Formula & System & Functional & Remark & Result \\
\hline
amorphous Ga-Zn oxide (Ga:Zn = 1:1) & O atom (bonded to 1 Ga and 3 Zn; 3.31 Å from the defect) at interstitial H (charge -1; as a hydroxyl; nearest metals Zn at 2.2 Å, Ga at 2.5 Å, Zn at 2.5 Å, Zn at 2.7 Å and Ga at 3.0 Å) & HSE06 on r²SCAN geometries & such values missed their lab check; a learned potential made the glass; metals trap two of the electrons & ¹⁷O quadrupole coupling constant (C_Q) -3.00 MHz \\
amorphous In-Ga oxide (In:Ga = 1:1) & O atom (bonded to 3 In and 1 Ga; 3.44 Å from the defect) at interstitial H (charge -1; as a hydroxyl; nearest metals Ga at 2.4 Å, In at 2.5 Å, In at 2.6 Å, Ga at 3.1 Å and In at 3.2 Å) & r2SCAN meta-GGA & such values missed their lab check; a learned potential made the glass; metals trap two of the electrons, and in HSE06 such forms are almost never as stable as charge +1; includes a lasting rearrangement of the glass & ¹⁷O quadrupole coupling constant (C_Q) -2.23 MHz; quadrupole asymmetry parameter η 0.43 \\
amorphous In-Zn oxide (In:Zn = 1:3) & O atom (bonded to 4 Zn; 3.19 Å from the defect) at an O vacancy (charge +2; the missing O was bonded to 1 In and 3 Zn; nearest metals Zn at 2.2 Å, Zn at 2.4 Å, Zn at 2.4 Å, In at 2.6 Å and Zn at 3.1 Å) & LAK on r²SCAN geometries & such values missed their lab check; a learned potential made the glass & ¹⁷O quadrupole coupling constant (C_Q) 2.94 MHz \\
amorphous oxide of Ga and Zn in the atomic ratio 2:1 & O atom (neighbours Ga at 1.85 Å (which has 4 O), Zn at 1.87 Å (4 O), Zn at 1.95 Å (4 O); 3.83 Å from the defect) at an O vacancy with one H 4.1 Å away (charge -1; as H on metal; the missing O was bonded to 2 Ga and 1 Zn; the metals nearest to the vacant site are Zn at 1.3 Å, Ga at 1.4 Å, Ga at 2.5 Å, Ga at 3.3 Å and Ga at 3.7 Å) & LAK on r²SCAN geometries & such values missed their lab check; a learned potential made the glass; metals trap two of the electrons; includes a lasting rearrangement of the glass & ¹⁷O quadrupole coupling constant (C_Q) 4.51 MHz; quadrupole asymmetry parameter η 0.19 \\